Ni₃CoY₂Si₄ (P4̄m2) by PBEsol (remark: doubtful: the average over energy may be far from the value at the Fermi level itself, and can even change the other way) => density of states within about 0.4 eV of the Fermi energy 0.540 states/eV per atom
Sc2TiZnN (P2/m), Ga substituting for Zn, 1 in 6 by PBEsol => density of states within about 0.4 eV of the Fermi energy 0.566 states/eV per atom
NbZrHfN₂ (R3m) by PET-OMAD-S (machine-learned potential) => shear modulus (VRH average) 101.3 GPa, VRH Young's modulus 262.3 GPa, elastic stiffness c11 366.6 GPa, elastic stiffness c12 114.8 GPa, elastic stiffness c13 148.6 GPa, elastic stiffness c33 356.7 GPa
Pb₃SrO₄ (Pm3̄m) by WC => bulk modulus B 96 GPa
akimotoite (MgSiO₃), point defect Pb(Si), 1 out of 8 by HSE06 => computed largest energy gap near the Fermi level 5.239 eV, computed E_gap (HOMO-LUMO) 5.239 eV; vs experimental value: undoped MgSiO3 (enstatite, Pbca): band gap = 8.8 eV (300 K, normal-incidence specular reflectance)
AlGaPdLa (R3m) by PET-OMAD-S (machine-learned potential) => formation energy from the elements -0.73 eV per atom
BiGa₄Au₃Sr₂ (C222), point defect Cd(Au) (5-fold site), 1 out of 9 by PBEsol => ΔE_sub 1.03 eV
Y₂Mg₃Si₃N₈ (Pm), point defect Sb(Si) (site 2 of 2), 1 out of 6 by HSE06 => ΔE_sub 5.88 eV